DFT results

When BaCa3Ge8 [R32] (-4.5% uniaxial strain along [0001], other dimensions held) is calculated with PBEsol (remark: without LO-TO splitting), the highest-frequency Γ mode without LO–TO splitting is 265 1/cm.